DFT results

(001)-oriented GaAs with a clean c(4×4)α surface, neutral P atom on As's site, lateral cell area of 1.28 nm² by RPBE//r2SCAN+rVV10 (remark: r2SCAN+rVV10 missed its lab check) → segregation energy from the eighth atomic layer to the top atomic layer (negative if favourable) 0.35 eV, segregation energy from the eighth atomic layer to the second atomic layer (a fourfold site) (negative if favourable) 0.05 eV, segregation energy from the eighth atomic layer to the second atomic layer (a fourfold site next to two anions) (negative if favourable) 0.13 eV, segregation energy from the eighth atomic layer to the second atomic layer (a threefold site) (negative if favourable) 0.22 eV, segregation energy from the eighth atomic layer to the second atomic layer (a threefold site next to one anion) (negative if favourable) 0.24 eV, segregation energy from the eighth atomic layer to the fourth atomic layer (negative if favourable) -0.05 eV
gas-phase reaction La(iPr-fmd)3 + H2O → La(OH)(iPr-fmd)2 + HiPr-fmd, iPr-fmd: N,N'-diisopropylformamidinato by ωB97M(2)//PBE0-D3(BJ) (remark: not checked against measurements) → heat of reaction at 298 K (ΔH, negative if exothermic) 32.5 kJ/mol
a-InGaZnO (In:Ga:Zn = 3:2:1), O atom (bonded to 2 In and 1 Ga; 3.47 Å from the defect) at interstitial H (charge -1; as a hydroxyl; nearest metals In at 2.6 Å, In at 2.7 Å, In at 2.9 Å, In at 2.9 Å and Ga at 3.2 Å) by r²SCAN (remark: such values missed their lab check; a learned potential made the glass; it may ionize in a larger cell; metals trap two of the electrons, and in HSE06 such forms are almost never as stable as charge +1; the sign means little, as η is near 1) → ¹⁷O QCC (C_Q) 4.71 MHz, quadrupolar asymmetry 0.96
Sb5 cluster adsorbed on clean GaN(10-10), most stable 3D or vertical isomer by r2SCAN+rVV10 → closest Sb···Sb contact within the cluster 2.84 angstrom, closest contact with a surface N atom 2.12 angstrom, Bader net charge on the supported cluster (positive = electron-deficient) 1.01 e, Hirshfeld net spin population N↑ − N↓ of the cluster 0.9 μ_B, metal–support adhesion energy of the whole cluster, with the free cluster held in its adsorbed shape (positive if bound) 8.12 eV
I/Cu(110) with 11.2 I atoms nm⁻² adsorbed on the originally clean surface, reaction 1/2 I2(g) → I(surface), A = 0.72 nm² per surface cell by rev-vdW-DF2//r2SCAN+rVV10 (remark: r2SCAN+rVV10 missed its lab check; a rebuilt layer, which a real surface needn't reach) → coverage-averaged reaction energy, 0 → this coverage -1.19 eV, mean ΔE_rxn from 8.4 nm⁻² up to this coverage -0.42 eV
dissociation of adsorbed CH3NCH2CHN(CH3)CH3 into adsorbed CH3NCH2CHN(CH2)CH3 and H on the Ni/Si-terminated NiSi(111) surface by harmonic transition-state theory on r2SCAN+rVV10//rev-vdW-DF2 (remark: the same calculation in rev-vdW-DF2 missed its lab check on barriers) → log10 kf(200 °C) in s⁻¹ 2.6, log10 kf(300 °C) in s⁻¹ 4.6, log10 kf(400 °C) in s⁻¹ 6.0, common logarithm of the rate constant of the back reaction in s⁻¹ per site, at 300 °C and unit coverages 0.7
reaction in which H2PO4⁻ helps water split the Si–N bond of the silicon nitride model fragment SiF3-NHSiH3 in an aqueous medium, with 3 extra explicit water molecules and 1 M etchant, via an associative route by ωB97M-V/SMD//B3LYP-D4 (remark: this method missed its lab check) → electronic energy of the sixth intermediate relative to the separated reactants (adduct) -101.2 kJ/mol, electronic energy of the seventh transition state relative to the separated reactants (H transfer) -97.7 kJ/mol, electronic energy of the seventh intermediate relative to the separated reactants (adduct) -102.3 kJ/mol, electronic energy of the eighth transition state relative to the separated reactants (Si-N breaks) -60.3 kJ/mol, product complex (PC) electronic energy relative to infinitely separated reactants -111.2 kJ/mol
Si-I, copper on a lattice site, charge -2, spin 1/2, about Cs symmetry, nucleus: Cu with 4 Si at 2.27 to 2.31 Å, part of the defect, 2.31 Å from the atom with the most spin by r2SCAN on HSE06 geometries (remark: transition-metal guests' couplings missed their lab check; the orbital term is left out, and may be large) → ⁶³Cu anisotropic hyperfine constant b (A∥ = a + 2b) 61.4 MHz
aqueous cleavage of the In-O bond of In(OH)2(H2O)-OGa(OH)2(H2O) (a cluster model of an oxide of In, Ga, Zn or Sn, such as IGZO or ITO) by HF with H3O⁺, route starting with metal binding of the new group, in 1 M pre-associated etchant with 3 extra explicit solvent waters by LC-ωPBE-D3(BJ)/SMD//B3LYP-D4 (remark: this method missed its lab check; the change with temperature is unreliable; the metal has fewer neighbors than in many solids, so may react far more easily than its film; the metal may hold too few waters; ωB97M-V's barriers on metals are below measured ones; forms with a further bridge, which can be much lower, were left out) → log10 of the Eyring rate constant per bond (s⁻¹) at 80 °C and 1 M preassociated etchant 4.9
gas-phase DEA reaction ICl3 + e⁻ → ICl2 + Cl⁻ by B2GP-PLYP-D3(BJ)//ωB97X-D3(BJ) (remark: not checked against measurements) → 0 K thermochemical threshold energy -1.98 eV
clean Ru(0001), reaction [C4H7O]* + Ru(tmm)(CO)3 → [C4H7O]Ru(tmm)(CO)2* + CO (Ru(tmm)(CO)3 = tricarbonyl(trimethylenemethane)ruthenium) at a full inhibitor layer of butanal (bound by butanal → C4H7O* + ½ H2; 3.8 per nm²), slab cell with a surface area of 1.57 nm² by r2SCAN+rVV10 (remark: not checked against measurements; from a constrained structure, not a true saddle) → transition-state energy relative to the separated reactants 1.73 eV, activation energy from the adsorbed state 2.34 eV
Mo(110), with half a layer of O in threefold hollows (2×1), surface Mo atom (bonded to O and 10 Mo, and to N of the adsorbate; 1.1 Å below the adsorbate-free surface's top heavy atom; one of 2 alike) beside reacted HfCp(NMe2)3 (split into C9H17HfN2 (on Mo and O) and C2H6N (on Mo)), coverage 0.89 per nm² by RPBE ΔSCF on r2SCAN+rVV10 geometries (remark: its lab check passed, but had no case like this; other products may be lower) → Mo 3d5/2 core-electron binding energy (CEBE) from EF on a scale anchored to one measured line 228.14 eV, Mo 3d5/2 core-level shift with respect to the substrate line 0.25 eV